{"compound": "Si(001) 2×1 surface without co-adsorbates", "system": "reaction GeH3* → GeH2* + H* (decomposition of an adsorbed fragment; the group's H moves to a surface Si atom that is three or more bonds from its site) at the two atoms of one dimer (Si-GeH3 and Ge-H), cell cross-section 2.36 nm² parallel to the surface", "method": "r2SCAN+rVV10", "remark": "a bare dimer is flat rather than buckled in some state; a structure isn't fully relaxed", "R(H-Si) in the transition-state geometry, new bond [Å]": 1.70, "TS bond length of the Ge–H bond that is cleaved [Å]": 1.94, "lower limit of the transition-state imaginary frequency [cm^-1]": 826}
{"compound": "a-InGaZnO4 at a surface coverage of 6.9 OH/nm²", "system": "reaction O-H* + SnCl4 → O-SnCl3* + HCl (first ligand exchange), calculated in a cell of 1.16 square nanometers", "method": "rev-vdW-DF2//r2SCAN+rVV10", "remark": "not checked against measurements; one patch of a glass that a learned potential made; other bonds change too", "net energy change from isolated reactants to isolated products [eV]": -0.50}
{"compound": "Ga2O3 (amorphous)", "system": "O atom (neighbours Ga at 1.82 Å (which has 5 O), Ga at 1.92 Å (5 O), Ga at 1.98 Å (5 O); 2.2 Å from the defect) at an O vacancy (charge 0; the missing O was bonded to 3 Ga; nearest metals Ga at 1.4 Å, Ga at 1.5 Å, Ga at 2.8 Å, Ga at 3.2 Å and Ga at 3.3 Å)", "method": "LAK on r2SCAN geometries", "remark": "such values missed their lab check; a learned potential made the glass; the sign means little, as η is near 1", "C_Q(¹⁷O) [MHz]": 2.34, "asymmetry ηQ of the quadrupole coupling tensor": 0.97}
{"compound": "hydroxylated rutile-SnO2(110) carrying 4.7 terminal OH nm⁻² and 4.7 bridging OH nm⁻²", "system": "reaction O-In(NMe2)2* + H2O → O-In(NMe2)(OH)* + HNMe2 (co-reactant's ligand exchange; following O-H* + In(NMe2)3 → O-In(NMe2)2* + HNMe2; the grafted In is bonded to one O and one OH of the surface), cell cross-section 1.29 nm² parallel to the surface", "method": "transition-state theory on r2SCAN+rVV10", "remark": "this method missed its lab check on barriers; sensitive to the slab's thickness; the products lie above the transition state; the starting fragment isn't quite the equation's", "log10[k(100 °C)/s⁻¹], starting from the adsorbed state": 7.0, "log10[k(200 °C)/s⁻¹], starting from the adsorbed state": 8.2, "log10[k(300 °C)/s⁻¹], starting from the adsorbed state": 9.1, "log10[k(400 °C)/s⁻¹], starting from the adsorbed state": 9.7}
{"compound": "Ge adatom on Ag(100)", "method": "transition-state theory on r2SCAN+rVV10", "remark": "this method missed its lab check on barriers; the prefactor is assumed, and may be tenfold off", "adatom-surface atom exchange rate per path at 25 °C [s⁻¹]": 720, "adatom-surface atom exchange rate per path at 100 °C [s⁻¹]": 62000, "adatom-surface atom exchange rate per path at 250 °C [s⁻¹]": 1e+07, "adatom-surface atom exchange rate per path at 400 °C [s⁻¹]": 1.7e+08}
{"compound": "a Ge vacancy near the interface of SiO2 on Si0.75Ge0.25(110) strained to Si", "system": "8.7 Å into the Si0.75Ge0.25 from interface 1, at a site bonded to 2 Ge + 2 Si", "method": "TASK", "remark": "one site in one model; one charge is only metastable; the same calculation in HSE06 missed its lab check", "thermodynamic charge-state transition energy (+2/+1) from the valence band top of Si0.75Ge0.25 [eV]": -0.59, "thermodynamic charge-state transition energy (+1/0) from the valence band top of Si0.75Ge0.25 [eV]": -0.34, "thermodynamic charge-state transition energy (-2/-3) from the valence band top of Si0.75Ge0.25 [eV]": 1.17}
{"compound": "3C-SiC", "space_group": "F-43m", "system": "Ni on Si's site, 3C polytype, charge -1, spin 3/2, about Td symmetry", "method": "DD-PBE0 on HSE06 geometries", "total net spin on carbon atoms [electrons]": 1.18, "total net spin on nickel atoms [electrons]": 1.60, "total net spin on silicon atoms [electrons]": 0.23}
{"compound": "gas-phase dissociation NbCl4(OSiMe3) → NbCl3(OSiMe3) + Cl", "method": "ωB97M-V//ωB97X-D3(BJ)", "remark": "not checked against measurements", "bond dissociation energy D_0 [eV]": 3.07}
{"compound": "grain boundary diffusion of Pt along the Σ5 (210)[001] symmetric tilt grain boundary in fcc Ir", "method": "RPBE", "remark": "the same calculation in r2SCAN missed its lab check", "excess energy of Pt on a substitutional site over the most favorable Pt configuration there [eV]": 0.00, "energy of substitutional Pt paired with an Ir-site vacancy, relative to the lowest-energy Pt state there [eV]": 1.23, "relative energy of the Pt interstitial or interstitialcy, referenced to the most stable Pt state there [eV]": 1.74}
{"compound": "adsorbate-free (111) surface of CoSi2 with Si/Co/Si as its top three atomic layers", "system": "C atom (bonded to H and 2 C; one of 4 alike) of intact adsorbed ZrCp(NMe2)3, areal coverage of 0.91 per square nanometer", "method": "r2SCAN ΔSCF on r2SCAN+rVV10 geometries", "remark": "not checked against measurements; partly dissociated, with a bond stretched by over 18%", "initial-state part of the C 1s shift (relative to C bonded to H, 2 C and Zr in gaseous ZrCp(NMe2)3, after adding the adsorbate-free surface's work function) [eV]": 0.59}
{"compound": "a single Ga adatom on bare MgO(100)", "method": "transition-state theory on HSE06//r2SCAN+rVV10 with r2SCAN+rVV10's prefactor", "remark": "the same calculation in r2SCAN+rVV10 missed its lab check on barriers; only a scale, as the barrier is under 3 kT", "hop frequency per pathway in the easiest direction at 250 °C [s⁻¹]": 1.2e+11, "hop frequency per pathway in the easiest direction at 400 °C [s⁻¹]": 2.1e+11}
{"compound": "α-cristobalite SiO2(101) with 4.9 single silanols per nm²", "system": "surface O atom (bonded to Si, and to Sb of the adsorbate; 0.4 Å below the adsorbate-free surface's top heavy atom) beside the adsorbed product of the step O-Sb(OEt)2* + Te(SiMe3)2 → O-Sb(OEt)(Te(SiMe3))* + SiMe3(OEt) (earlier: Sb(OEt)3 binds at O-H and loses OEt as EtOH), coverage 0.61 per nm²", "method": "r2SCAN ΔSCF on r2SCAN+rVV10 geometries", "remark": "its lab check passed, but had no case like this; the product may have lower forms", "initial-state part of BE(O 1s) − BE(substrate O 1s) [eV]": -0.32}